According to r2SCAN meta-GGA, Zr<sub>3</sub>C<sub>2</sub> (P-3m1) has a formation energy of -0.9 eV/atom.
According to r2SCAN+D3(BJ), BaY2O4 (Fd-3m) has a formation energy of -3.6 eV/atom.
According to HSE06 hybrid DFT, VW2 (C2/m) (remark: without LO-TO splitting) has a maximum zone-center phonon frequency (no LO-TO splitting) of 306 cm^-1.
According to DFT (PBEsol), TaV<sub>2</sub>N (C2/m) has a bulk modulus B of 252 GPa.
At the DFT (PBEsol) level, Cs<sub>2</sub>KOCl (P4/mmm) shows a cell volume per atom of 34 Å³ per atom.
At the DFT (PBEsol) level, MnGaSi (I4/mmm) (+2% biaxial strain in the (001) plane) shows a density of states within about 0.2 eV of the Fermi energy of 0.599 states/eV per atom, an E<sub>strained</sub> − E<sub>unstrained</sub> of 9.272 meV/atom and a half-trace of the in-plane stress tensor (compression negative) of 5.596 GPa.
At the DFT (PBEsol) level, TlBr2I (P63/mmc) shows a formation energy of -0.6 eV/atom.
At the CAM-B3LYP level, BeHg<sub>3</sub>S<sub>4</sub> (P-43m) shows a theoretical bandgap of 3.9 eV.